First-principles data

HSE06+SOC run on sylvanite AgAuTe4, mobile holes (h⁺) finished: maximum S²σ/τ at 300 K for abs(S) ≥ 100 μV/K = 6.3 ×10¹⁰ W/(m K² s)